Calculated properties

[DFT-r2SCAN] cubic Laves phase TiCo2, +5.4% shear strain between [001] and [110]: theoretical E_gap = 0.00 eV